HfMo2S8W (#187), on the lattice of WTiMo2S8
functional: rev-vdW-DF2
density of states within about 0.4 eV of the Fermi level: 0.105 states/eV per atom

Al2InMg2Rh (#12)
functional: rev-vdW-DF2
density of states within about 0.4 eV of the Fermi level: 0.370 states/eV per atom

La3SnO2 (Fmmm)
functional: MS-B86bl
density of states within about 0.4 eV of the Fermi level: 0.412 states/eV per atom

Ag2AuMg3Pd6 (#12), +1.6% biaxial strain in the (001) plane, other dimensions held
functional: r2SCAN meta-GGA
density of states within about 0.4 eV of the Fermi level: 0.324 states/eV per atom
energy relative to the unstrained cell: 7.268 meV/atom
mean in-plane stress, positive in tension: 4.395 GPa

niobium carbide (#189)
functional: r2SCAN meta-GGA
density of states within about 0.4 eV of the Fermi level: 0.584 states/eV per atom
highest zone-centre vibration of the computed cell: 772.7 cm⁻¹

GeTe (P3m1)
functional: r2SCAN+rVV10
density of states within about 0.4 eV of the Fermi level: 0.113 states/eV per atom

S3Sn2Te (#31)
functional: DFT-LDA
density of states within about 0.4 eV of the Fermi level: 0.153 states/eV per atom

PSSc2 (#123)
functional: HSE06 hybrid DFT
density of states within about 0.4 eV of the Fermi level: 0.274 states/eV per atom

CrHfAs2 (P-3m1)
functional: DFT (PBEsol)
density of states within about 0.4 eV of the Fermi level: 0.479 states/eV per atom
shear modulus (Hill average): 71.44 GPa
Young's modulus (Hill average): 179.5 GPa
elastic constant C11: 181.0 GPa
elastic constant C12: 78.29 GPa
elastic constant C13: 98.18 GPa

La3AuGa2 (P4/mmm)
functional: r2SCAN+SOC
density of states within about 0.4 eV of the Fermi level: 0.757 states/eV per atom

MnTa4 (#2)
functional: r2SCAN meta-GGA
density of states within about 0.4 eV of the Fermi level: 0.765 states/eV per atom
highest zone-centre vibration of the computed cell: 241.2 cm⁻¹

N3Nb2V4 (#5)
functional: DFT (PBEsol)
density of states within about 0.4 eV of the Fermi level: 0.589 states/eV per atom
shear modulus (Hill average): 141.2 GPa
Young's modulus (Hill average): 362.2 GPa
highest zone-centre vibration of the computed cell: 718.5 cm⁻¹
energy of mixing from Nb2N and V2N in the P-31m structure: 60.04 meV/atom
Poisson's ratio (Hill average): 0.283